{"compound": "Cr2CuFeO7", "space_group": "P1, no. 1", "method": "r²SCAN+U", "energy above hull [meV/atom]": 91, "density [g/cm³]": 4.31}